DFT results

| Compound | Symmetry | Functional | Result |
|---|---|---|---|
| Mn7O6F2 | P2/m | r2SCAN+U | volume 13 Å3/atom |
| CuMnO(SO4) | C2/c | r2SCAN | magnetic moment 0.5 μB/atom |